DFT results

According to isotropic Eliashberg theory in PBEsol, NiNb4Zr4 (C2/m) has a superconducting temperature by isotropic Eliashberg theory of 12.0 K.
At the isotropic Eliashberg theory in r²SCAN level, HfTi3TaN5 (Cm) shows a superconducting temperature by isotropic Eliashberg theory of 13.8 K.
At the isotropic Eliashberg theory in PBEsol level, In3S4 (Fd-3m) shows a superconducting temperature by isotropic Eliashberg theory of 9.8 K.
According to isotropic Eliashberg theory in r²SCAN, NbTi6CN6 (R3m) (spin-orbit: if heavy) has a superconducting temperature by isotropic Eliashberg theory of 15.0 K.
According to isotropic Eliashberg theory in r²SCAN, TiGe2 (Cmcm) (spin-orbit: if heavy) has a superconducting temperature by isotropic Eliashberg theory of 0.0 K.
According to isotropic Eliashberg theory in r²SCAN, YB (Cmcm) (spin-orbit: if heavy) has a superconducting temperature by isotropic Eliashberg theory of 0.8 K.
According to isotropic Eliashberg theory in r²SCAN, Ti2VMoC4 (P63/mmc) has a superconducting temperature by isotropic Eliashberg theory of 0.7 K.
At the isotropic Eliashberg theory in r²SCAN level, Zr5N4 (I4/m) (spin-orbit: if heavy) shows a superconducting temperature by isotropic Eliashberg theory of 11.2 K.